First-principles data

BaGa₂Se₄ (Cccm) by PBEsol -> hole conductivity effective mass (directional harmonic mean) 0.617 m₀, GH 16.04 GPa, E_Hill 40.79 GPa, νH 0.272, longitudinal sound velocity vl (polycrystalline) 3.210 km s⁻¹, isotropic aggregate VS 1.797 km s⁻¹